HISS predicts that Na(Al) in 2H-AlN (total magnetization (μB): 3 for q = +1, 2 for q = 0) (remark: the spin is unsure) has a mass-weighted atomic displacement between the relaxed +1 and 0 charge states of 1.34 amu^½ Å and a maximum atomic displacement between charge states +1 and 0 of 0.13 Å.
r²SCAN predicts that Mo on In's site next to a vacancy of In in bixbyite In2O3 (Ia-3) (on the In site with 6 O neighbours at a mean 2.19 Å and the In site with 6 O neighbours at a mean 2.19 Å, net spin 0 μB at charge +2 and 1 μB at charge +1, in a metastable form at charge +1) (remark: one charge is never the lowest (negative U); such values missed their lab check) has a Franck–Condon relaxation energy in charge state +2 after a vertical transition from charge state +1 of 0.86 eV, a Huang-Rhys parameter for charge state +2, from the relaxed geometry of charge state +1 of 21, an effective phonon frequency ħΩ for charge state +2 in the +2/+1 configuration coordinate diagram of 36 meV and an effective phonon frequency ħΩ for charge state +1 in the +2/+1 configuration coordinate diagram of 35 meV.
GGA-PBEsol gives the band of the rock of NH2 bonded to Si (mixed with the bend of NH bonded to two Si; the lower in wavenumber of 2 such; one mode per cell) at the reacting site before the step N-MoF5* + N2H4 → N-MoF4(NHNH2)* + HF (earlier: MoF6 binds at N-H and loses F as HF; one surface proton had also moved) on β-Si3N4(0001) with surface densities of 6.0 nm⁻² for NH2 and 6.0 nm⁻² for NH (1.5 nm² surface cell) (remark: such values missed their lab check in r2SCAN+rVV10) a band position (harmonic approximation) of 782 1/cm.
r²SCAN gives an O atom (of a hydroxyl; neighbours Zn at 1.98 Å (which has 4 O), In at 2.24 Å (6 O), In at 2.39 Å (6 O); H at 0.968 Å; 0.97 Å from the defect) at interstitial H (charge -1; as a hydroxyl; nearest metals Zn at 2.4 Å, In at 2.6 Å, In at 2.7 Å, Ga at 2.9 Å and Zn at 2.9 Å) in amorphous mixed oxide of indium, gallium and zinc in the atomic proportions 1:1:2 (remark: such values missed their lab check; a learned potential made the glass; it may ionize in a larger cell; metals trap two of the electrons, and in HSE06 such forms are almost never as stable as charge +1; includes a lasting rearrangement of the glass) a ¹⁷O quadrupolar coupling constant C_Q of -6.60 MHz and a η_Q of 0.04.
LAK on r2SCAN geometries predicts that 3C-SiC (F-43m) with Be on 3.12% of the C sites (1.5×10²¹ cm⁻³) (periodic array of neutral dopants, at the undoped r2SCAN lattice, site symmetry -42m, no spin-orbit coupling) (remark: not checked against measurements; another form is close in energy, and other methods may prefer it) has a shift of the conduction band minimum on doping, referenced to the host atomic cores of 0.086 eV, a spectral weight retained by the conduction band edge of 96 %, a Be character of the CBM of 1.7 % and a minority-spin CBM minus majority-spin CBM of 0.050 eV.
HSE06 ΔSCF on r2SCAN geometries predicts that a Zn atom (with a share of the trapped electrons; neighbours O at 1.92, 2.03 and 2.09 Å; nearest metal Zn at 2.58 Å; 1.6 Å from the defect) at an O vacancy (charge 0; the missing O was bonded to 3 In and 2 Zn; nearest metals Zn at 1.6 Å, In at 1.9 Å, In at 2.4 Å, Zn at 2.4 Å and In at 2.7 Å) in amorphous In-Zn-O with In:Zn = 1:2 (remark: not checked against measurements; a learned potential made the glass; includes a lasting rearrangement of the glass) has a XPS chemical shift ΔE_b of the Zn 2p level relative to its mean in the defect-free film of -0.28 eV.
r2SCAN+rVV10//rev-vdW-DF2 gives the reaction Ru(PhEt)(chd)* + O* → Ru(chd)* + cyclo[C(CH2CH3)CH(O)CHCHCHCH]* on Ru(10-11) (PhEt: ethylbenzene, chd: 1,3-cyclohexadiene) (remark: this method puts whole depositions too far uphill; an adsorbed state has a lower form, perhaps behind a barrier; an adsorbate's ring lies on the surface, and has nearly left its metal) a reaction energy at infinite separation of the adsorbed species of -2.16 eV.
r2SCAN+rVV10 gives a gain peak (mostly the O-H stretch of weakly hydrogen-bonded OH bonded to two Al; the 2nd highest in wavenumber of 3 such) in the infrared difference spectrum (after less before, reacting groups only, field normal to the surface, 20 cm-1 line width) of the step Ru(dmbd)(CO)3 → Ru(dmbd)(CO)2* + CO (dmbd = 2,3-dimethylbutadiene) on hydroxylated α-Al2O3(0001), with 15.3 bridging OH per nm² (1.4 nm² cell) (remark: such values missed their lab check in r2SCAN+rVV10; the product may have lower forms) a band position (harmonic approximation) of 3791 1/cm.
r2SCAN+rVV10 predicts that polar orthorhombic (Pca21) HfO2 with Y on 6.25% of the cation sites and compensating vacancies on 1.56% of the O sites, with the dopants filling adjacent cation planes in turn, normal to the polar phase's b axis (stress-free, Hf30Y2O63 cell) has an average Z*_Born(Y) of 3.96 e, an average Z*_Born(Hf) of 5.17 e and an average Z*_Born(O) of -2.59 e.
r2SCAN+rVV10//rev-vdW-DF2 gives the dissociation of adsorbed CH3CH(CH3)OH into adsorbed CH3C(CH3)OH and H on Pt(111) (remark: the same calculation in rev-vdW-DF2 missed its lab check; further bonds break past the saddle) a barrier height from the adsorbed reactant to the transition state of 0.53 eV and an energy of the activated complex relative to the reactant in the gas phase of -0.42 eV.
HSE06 ΔSCF on r2SCAN geometries gives the Sb(Ge)-F(i) complex in diamond-cubic Ge (at the measured lattice, charge 0, atom: Ge with 3 Ge at 2.43 to 2.46 Å, 1 Sb at 2.62 Å and 1 F at 2.92 Å, 2.6 Å from the defect) (remark: such values missed their lab check; one k-point can split like atoms by about 0.3 eV) a Ge 2p core-level shift relative to the perfect crystal of 0.10 eV.
r2SCAN+rVV10 predicts that the band of the rock of CH3 bonded to Al (mixed with the Al-C stretch of CH3 bonded to Al; 2 modes per cell) at the reacting site before the step Cl* + AlMe2* → AlMe2Cl (earlier: AlMe2Cl monomer dissociates at its bond to Cl) on bare Rh(111) (1.0 nm² cell) (remark: such values missed their lab check in r2SCAN+rVV10) has a harmonic wavenumber of the lowest mode in the band of 618 1/cm and a max. harmonic freq. in the band of 652 1/cm.
r2SCAN+rVV10//rev-vdW-DF2 gives Mo(NH3)P(PF3)2* → Mo(NH3)(PF3)2* + P* on the Mo/N-terminated β-Mo2N(001) surface (remark: this method puts whole depositions too far uphill) a reaction energy at infinite separation of the adsorbed species of 0.10 eV.
HSE06 ΔSCF on r2SCAN+rVV10 geometries gives a surface O atom (bonded to Si, and to Al of the adsorbate; 0.7 Å below the adsorbate-free surface's top heavy atom; one of 2 alike) beside the adsorbed product of the step O-H* + (O)2AlMe* → (O)3Al* + CH4 (earlier: AlMe3 monomer binds at O-H and loses Me as CH4, then the grafted group loses Me as CH4 to another O-H) on amorphous SiO2 with 4.1 OH groups/nm² (surface coverage 0.69 nm⁻²) (remark: its lab check passed, but had no case like this; one small patch, and a learned potential made the glass; the surface is metastable, as it has a lower form; the product may have lower forms) an O 1s BE (vs. E_vac of the adsorbate-free surface, one-point calibration to experiment) of 537.95 eV and an O 1s chemical shift referenced to the substrate's own O 1s line of -0.22 eV.
GGA-PBEsol predicts that diffusion of the pair of substitutional Si and a vacancy on Al sites along the Σ3 (112)[1-10] symmetric tilt grain boundary in L12 Al3Sc (remark: not checked against measurements) has a migration barrier along [1-10] of 1.35 eV, a migration barrier along [11-1] of 1.58 eV, a minimum migration barrier over directions, relative to the bulk value of 0.29 eV and a migration barrier in the easiest direction minus the bulk's, plus the segregation energy of -0.56 eV.
DD-PBE0 on HSE06 geometries predicts that W(Sn) in rutile SnO2 (No. 136) (charge +1, spin 1/2, about D2h symmetry, nucleus: Sn with 6 O at 2.05 to 2.10 Å, 3.22 Å from the atom with the most spin, mean of 2 alike) (remark: sensitive to the k-mesh; the isotropic part lacks core polarization) has a Fermi contact term of the ¹¹⁹Sn hyperfine interaction of -1243 MHz and an anisotropic part (A∥ − a)/2 of the ¹¹⁹Sn hyperfine interaction of -17.3 MHz.
rev-vdW-DF2//r2SCAN+rVV10 predicts that the reaction W(CO)6 → W(CO)5* + CO* (dissociative adsorption) on bare Au(111) (1.16 nm² cell) (remark: not checked against measurements) has an adsorption energy before reaction, E(adsorbed) − E(separated) of -0.31 eV, a reaction energy from separated reactants to product of -0.33 eV and a reaction energy at the most stable site found, from separated reactants to product of -0.42 eV.
binary-encounter-Bethe (BEB) theory on G0W0 levels//ωB97X-D3(BJ) gives gaseous ZnEt(NEt2) (name: (diethylamido)(ethyl)zinc) (remark: not checked against measurements) an electron-impact TICS at 8 eV of 0.0700 Å², an electron-impact TICS at 10 eV of 0.536 Å², an electron-impact TICS at 12 eV of 1.24 Å², an electron-impact TICS at 15 eV of 3.56 Å², an electron-impact TICS at 20 eV of 8.46 Å² and an electron-impact TICS at 30 eV of 15.7 Å².
LDA on r2SCAN+rVV10 geometries gives an unsupported (001) nanosheet comprising 6 cationic layers of m-HfO2 (P21/c) (2×1 surface cell, unpassivated surfaces, 1 Ta_Hf and 1 N_O co-doping per 53 Å² supercell, dopants in the next-to-outermost cation layer) (remark: the same calculation in r2SCAN+rVV10 missed its lab check) an E_seg relative to the middle of the film (negative means favorable) of -0.102 eV per Ta.
r2SCAN on HSE06 geometries predicts that the Ca(Ga)-Si(Ga) complex in hexagonal GaN (charge +1, spin 1/2, about C1 symmetry, nucleus: Ga with 4 N at 1.93 to 1.96 Å, 1.96 Å from the atom with the most spin) has a ⁶⁹Ga quadrupole coupling constant of 18.6 MHz and a net spin within the atom's Voronoi cell of -0.008 electrons.
r²SCAN gives a pair made of antisite carbon on the silicon sublattice and silicon-site vanadium in 4H-SiC (4H polytype, charge 0, C1 symmetry, local vibrational mode: the highest of 6, mostly of atoms other than the defect's C, in a phonon gap) (remark: its lab check passed, but had no case like this) a ¹²C→¹³C isotope shift of the harmonic frequency for the defect's C atom of -1.6 1/cm and a Δω_harm (¹²C→¹³C, one C at 1.67 Å from defect C) of -6.6 1/cm.
DD-PBE0 on HSE06 geometries gives the N(O)-Zr(La) complex in hexagonal La2O3 (charge +1, spin 1/2, on the O site with 6 La at a mean 2.73 Å, about C1 symmetry, nucleus: La with 6 O at 2.36 to 2.76 Å and 1 N at 2.81 Å, 2.81 Å from the atom with the most spin) (remark: this charge is never the stable one; the isotropic part lacks core polarization) an isotropic part of the ¹³⁹La hyperfine tensor of 17.0 MHz and an axial component T of the ¹³⁹La A-tensor (A∥ = a_iso + 2T) of 14.1 MHz.
TASK predicts that Sb substituting for the Si of a Si dangling bond with three N back-bonds near the interface of Si3N4 on the polar faces of GaN (amorphous Si3N4 on GaN(000-1) (N face), interface no. 2, 5.1 Å from the interface into the Si3N4) (remark: one site in one model; shallow levels aren't counted; the carrier is trapped on other atoms nearby) has a stable defect charge at E_F − E_V = 0, with E_V that of GaN of 2 e and a stable charge state at the CBM of GaN of -2 e.
ωB97M-V//ωB97X-D3(BJ) predicts that gaseous YEt2(OH) (name: diethyl(hydroxo)yttrium) has a C(2p) character of the hole left by vertical ionisation of 70 %, an Y(4d) character of the hole left by vertical ionisation of 11 %, a H(1s) character of the hole left by vertical ionisation of 7 %, a C(2s) character of the hole left by vertical ionisation of 5 % and a r_rms of the orbital vacated on vertical ionisation of 2.2 Å.
RPBE ΔSCF on r2SCAN+rVV10 geometries gives a C atom (bonded to 3 H and Ga; one of 2 alike) of intact adsorbed GaMe3 on bare Co(0001) (coverage 1.19 per nm²) (remark: not checked against measurements; at best metastable, as a reacted form is lower) a ΔBE(C 1s) vs. C bonded to 3 H and Ga in GaMe3(g) (adsorbate-free surface work function added) of -1.83 eV.
ωB97X-D3(BJ) gives the transition state of the gas-phase protolysis Rh(hfac)(CO)2 + HCl → RhCl(CO)2 + Hhfac (singlet path; Hhfac: hexafluoroacetylacetone (enol), hfac: hexafluoroacetylacetonate) a breaking rhodium–oxygen bond distance of 2.07 Å, an order of the breaking rhodium-oxygen bond from Mayer analysis of 0.42, a breaking hydrogen–chlorine bond distance of 1.32 Å, an order of the breaking hydrogen-chlorine bond from Mayer analysis of 0.86, a distance between the Rh and Cl atoms of the bond being made of 2.55 Å and a Mayer bond order of the forming Rh-Cl bond of 0.39.
HSE06 on r2SCAN geometries gives an In atom (neighbours O at 2.15, 2.15, 2.18, 2.18 and 2.39 Å; H at 1.96 Å; nearest metal Zn at 2.87 Å; 1.96 Å from the defect) at an O vacancy holding one H (charge 0; as H on metal; the missing O was bonded to 4 In; nearest metals In at 1.8 Å, In at 2.4 Å, In at 2.7 Å, In at 2.7 Å and Zn at 3.4 Å) in amorphous In-Zn-O with In:Zn = 5:1 (remark: a learned potential made the glass; it may ionize in a larger cell; this form is never the stable one in HSE06) a s-projected atomic spin population (PAW sphere) of 0.002 electrons, a l = 1 projected spin population in the atom's PAW augmentation sphere of 0.004 electrons and an atomic d spin population ρ_d within the PAW radius of 0.003 electrons.
r2SCAN+rVV10 predicts that the reaction Zr-O + H2S → Zr-SH + H-O of one molecule with one Zr-O bond in ZrO2 (amorphous) (one typical site with d(Zr–O) = 2.18 Å, CN(attacked Zr) = 7 O, CN(leaving O) = 3 Zr, ∠Zr–O–Zr = 102° and 103° to this bond, no molecule present yet) (remark: a learned potential made the glass) has a net atomic charge on the attacked Zr (Bader) of 2.66 e and a Bader charge of the leaving oxygen of -1.29 e.
r2SCAN+rVV10 with HSE06 band edges predicts that Bi(Se) in GeAsSe (No. 52) (remark: this method missed its lab check on levels) has a ZPL for capture of a valence-band hole (initial charge state -1) of 1.47 eV, a lattice relaxation energy for hole capture by the -1 charge state of 0.13 eV, an average phonon energy ⟨ħω⟩ for hole trapping at a defect of charge -1 of 23 meV, a lower bound on the electron–phonon coupling strength (Huang–Rhys S) for hole capture at defect charge -1 of 5.5, a classical barrier for nonradiative hole capture in charge state -1 of 3.53 eV and a full width at half maximum of the emission band at 300 K for hole capture at charge -1 of 0.20 eV.
HSE06+D3(BJ)//r2SCAN+rVV10 gives Ti_6 cluster on monolayer WS2 (most stable structure located, not reacted with the substrate) (remark: the same calculation in r2SCAN+rVV10 missed its lab check; the intact adatom is only metastable; rests on an intact structure that is metastable against reacting with the surface; the program warned about an electronic state) an average adatom–adatom binding energy per atom of the cluster, isolated-adatom reference (positive = attractive) of 1.29 eV.
r2SCAN-D4/SMD//B3LYP-D4 gives the GaCl2(H2O)-AsH2 + Br2 reaction in water (Ga–As bond oxidation, cluster model of GaAs) (with 3 extra water molecules treated explicitly, 1 mol L⁻¹ etchant, oxidation via a multistep mechanism) (remark: this method missed its lab check; the metal has fewer neighbors than in many solids, so may react far more easily than its film; the metal may hold too few waters; ωB97M-V's barriers on metals are below measured ones) a Gibbs free energy of activation ΔG‡ at 25 °C for the greatest climb from the reactants or any previously reached minimum of 11.0 kJ mol⁻¹ and a base-10 logarithm of the per-bond Eyring rate in s⁻¹ at 25 °C and an etchant concentration of 1 mol L⁻¹ of 10.9.
r²SCAN gives an O atom (bonded to 1 In, 1 Ga and 2 Zn; 2.93 Å from the defect) at an O vacancy (charge +2; the missing O was bonded to 1 In, 1 Ga and 2 Zn; nearest metals Zn at 2.6 Å, In at 2.6 Å, Ga at 2.7 Å, Zn at 2.8 Å and Ga at 3.2 Å) in amorphous mixed oxide of indium, gallium and zinc in the atomic proportions 1:1:4 (remark: such values missed their lab check; a learned potential made the glass; the sign means little, as η is near 1) a ¹⁷O quadrupolar coupling constant C_Q of 4.08 MHz and a η_Q of 0.95.